Computed values

Crystal & Symmetry & Case & Method & Electron effective mass m* [mₑ] \\
\hline
orthorhombic Ge2N2O & Cmc21 & +1% axial strain in the [010] direction & mBJ & 0.38 \\